When C at the As position in Cd2GeSiAs4 [I-4, tetragonal] is calculated with hybrid DFT (HSE06), the transition level above valence band (0/-1) is 0.02 eV and the transition level below conduction band (0/-1) is 0.99 eV.

When the (100) surface of ScAg2In [Fm-3m] (ending in half a plane of Ag over ScIn) is calculated with DFT (r2SCAN), the work function is 4.12 eV.

We ran r2SCAN with HSE06 band edges on F on S's site in stannite Cu2CdSnS4 [I-42m] and found that its transition level above valence band (+1/-1) is 0.84 eV and its transition level below conduction band (+1/-1) is 0.22 eV.

We ran DFT (r2SCAN) on the Co21Mn2B6 (110) surface [Fm-3m, cubic] (outermost layer Co, subsurface 4 Co and, on the other side, outermost layer Mn2Co7B2, subsurface Co) and found that its mean surface energy is 2.55 J/m² and its mean tensile surface stress averaged over directions is 1.9 N/m.

When interstitial H in Al2SbAs [I-42d, tetragonal] is calculated with DD-RSH-CAM, the transition level above valence band (+1/-1) is 0.88 eV and the transition level below conduction band (+1/-1) is 1.03 eV.

We ran r2SCAN+rVV10 with HSE06 band edges on interstitial H in MgCa5Te6 [C2/m, monoclinic] and found that its transition level above valence band (+1/-1) is 1.07 eV and its transition level below conduction band (+1/-1) is 1.30 eV.

When a (100)-oriented surface of sinoite (Si2ON2) (outermost layer a half-occupied layer of O, subsurface Si, from the bulk band edges) is calculated with hybrid DFT (HSE06), the electron affinity is 4.70 eV.

When In2SeS [P3m1, trigonal] is calculated with r2SCAN+rVV10, the computed layer band gap is 1.20 eV and the computed layer least direct gap is 1.96 eV.

When the (001) surface of La2Fe2Si2C [C2/m] (ending in La over Si) is calculated with DFT (r2SCAN), the surface energy is 0.85 J/m2.

We ran r2SCAN with HSE06 band edges on the Ca self-interstitial in Hf7Ca2O16 [R-3, rhombohedral] (at the chemical potential limit most favorable to the defect) and found that its formation energy with Fermi level in mid gap is 1.97 eV.

We ran r2SCAN with HSE06 band edges on interstitial O in Ca2B6O11 [P21/c] (remark: further charges may be stable) and found that its unpaired electrons (charge 0) is 0.00, its unpaired electrons (charge -1) is 1 and its unpaired electrons (charge -2) is 0.00.

When the (011) surface of Rb2C6O4Br2·2H2O [P21/c] (ending in H over Rb) is calculated with r2SCAN+rVV10, the surface energy is 0.32 J/m2.

We ran r2SCAN with HSE06 band edges on Li at the Mg position in columbite Nb2MgO6 (at the chemical potential limit most favorable to the defect) and found that its formation energy with Fermi level at valence band top (charge -1) is 3.10 eV.

When the Ga4GeSb2Te (110) surface [I-42m, tetragonal] (outermost layer a half-occupied layer of Sb, subsurface Ga) is calculated with r2SCAN+rVV10, the outer atoms move out from slab middle (Sb) is 0.47 Å.

We ran r2SCAN+rVV10 on IrSrBaSi [R3m, rhombohedral] and found that its exfoliation energy is 46.1 meV/Å², its exfoliation energy is 174 meV/atom, its layer states at Fermi level is 0.84 per eV per atom, its layer step in vacuum level is 0.06 eV and its layer net moment is 0.38 μB per formula unit.

When the Cd2TeSe (10-12) surface [P3m1, trigonal] (outermost layer a half-occupied layer of Se, subsurface Cd) is calculated with r2SCAN+rVV10, the mean surface energy is 0.58 J/m², the filled surface states above valence top is 0.51 eV and the mean tensile surface stress averaged over directions is 0.2 N/m.

When the Rh2CaGe2 (101) surface [I4/mmm, tetragonal] (outermost layer a half-occupied layer of Ca, subsurface Rh) is calculated with DFT (r2SCAN), the surface energy is 1.55 J/m2.

When the (001) surface of CuAuSe4 [P21/m] (ending in Se over Cu) is calculated with DFT (r2SCAN), the outer atoms move out from slab middle (Se) is 0.02 Å.

We ran r2SCAN+rVV10 on the (01-1) surface of Nb2Se9 [P-1] (ending in 3 Se over 2 Se, from the bulk band edges) and found that its electron affinity is 4.11 eV.

We ran DFT (r2SCAN) on a neutral S vacancy in Hf3ScC2S2 [P3m1, trigonal] (1a position, fractional coordinates 0, 0, 0.65, sulfur-rich environment) and found that its formation energy is 4.44 eV.

When the (11-21) surface of LaRu3Si2 [P6/mmm] (ending in LaRu2Si2 over Ru) is calculated with DFT (r2SCAN), the work function is 3.90 eV.

We ran r2SCAN with HSE06 band edges on Rb vacancy in RbNaZn2P2 [P-3m1] (in the growth that favours it most) and found that its formation energy with Fermi level in mid gap is 0.14 eV.

We ran r2SCAN+rVV10 with HSE06 band edges on interstitial H in SnZnBaS4 [Fdd2, orthorhombic] and found that its zero phonon line (hole capture at charge -1) is 1.71 eV and its relaxation energy (hole capture at charge -1) is 1.17 eV.

We ran DFT (r2SCAN) on the (001) surface of PuSn2 [I41/amd] (ending in Sn over Pu) and found that its surface energy is 0.68 J/m2.

When the (001) surface of BaGe2F6 [C2/c] (ending in F over F and F, from the bulk band edges) is calculated with DFT (r2SCAN), the ionization energy is 6.86 eV.

We ran r2SCAN with HSE06 band edges on Li at the Mg position in ZnMg3S4 [P-43m, cubic] (at the chemical potential limit most favorable to the defect) and found that its formation energy with Fermi level in mid gap is 0.20 eV.

We ran r2SCAN with HSE06 band edges on Co on Mg's site in alpha-Mg2V2O7 [P21/c] (site 4e at 0.15 0.12 0.46, in the growth that favours it most) and found that its formation energy with Fermi level in mid gap is -0.02 eV.

When As [R-3m, rhombohedral] is calculated with r2SCAN+rVV10, the layer electron affinity is 3.75 eV, the layer thickness between outermost nuclei is 1.37 Å, the layer strain when freed is -5.4 %, the layer spacing in the crystal is 3.58 Å and the shortest contact between layers is 3.17 Å.

When Cr4As3 [Cm, monoclinic] is calculated with DFT (r2SCAN), the formation energy is -0.31 eV/atom.

We ran DFT (r2SCAN) on the W2CaO6 (001) surface [Pmn2_1, orthorhombic] (outermost layer 2 O, subsurface O) and found that its work function is 3.94 eV.

When N at the Te position in InAgTeSe [Cc, monoclinic] (at the chemical potential limit most favorable to the defect) is calculated with r2SCAN+rVV10 with HSE06 band edges, the formation energy with Fermi level at valence band top (charge 0) is 3.79 eV and the formation energy with Fermi level at valence band top (charge -1) is 3.84 eV.

We ran r2SCAN+rVV10 with HSE06 band edges on the F self-interstitial in SnPF7 [P1, triclinic] and found that its zero phonon line (electron capture at charge 0) is 3.73 eV, its relaxation energy (electron capture at charge 0) is 1.95 eV, its mean phonon energy (electron capture at charge 0) is 53 meV, its lower bound on the Huang Rhys factor (electron capture at charge 0) is 37.1, its classical barrier to nonradiative capture (electron capture at charge 0) is 0.41 eV and its emission peak if radiative (electron capture at charge 0) is 1.78 eV.